DFT results

Er3Ni6Al2 [Im-3m] was studied in DFT (r2SCAN), where its 5d-projected electron count per Er site in the occupied bands equals 2.3, its occupied Er 5d band center relative to the Fermi level equals -2.50 eV, its 3d-projected electron count per Ni site in the occupied bands equals 8.9, its occupied Ni 3d band center relative to the Fermi level equals -2.07 eV, its 3p-projected electron count per Al site in the occupied bands equals 2.4 and its occupied Al 3p band center relative to the Fermi level equals -3.27 eV.